Simulation summary

1. Th5Ag2Bi (I4/mcm): r2SCAN volumetric mass density 11.19 g/cc, signed distance to the hull of all other phases (positive above) 114 meV/atom, E<sub>coh</sub> 4.86 eV atom⁻¹, density of states at the Fermi level 1.24 per eV per atom